Within r²SCAN on HSE06 geometries, a substitutional Cd dopant in silicon (q = 0, S = 1, approx. C3v) (remark: the ground state is unsure) is found to have an integrated spin density summed over all Cd sites of 0.22 electrons and an integrated spin density summed over all Si sites of 1.78 electrons.